HSE06//r2SCAN+rVV10 gives the removal of one surface atom as SiCl(g) on Si(110) with one H on every top Si atom after H→Cl exchange of 0.8 per nm² (A = 1.25 nm² per surface cell) (remark: not checked against measurements; an upper bound) an energy of removal at the most favourable site found, using surface ligands where any are needed of 5.48 eV.